We ran DFT-HSE06 on N on O's site with added F near the interface of amorphous SiO2 on amorphous InGaZnO4 (model 2) (6.4 Å into the amorphous InGaZnO4 from interface 1) (remark: one site in one model) and found that its net spin moment (charge state +3) is 1 μB and its largest Hirshfeld spin of one atom, on N (charge state +3) is 0.48 μB.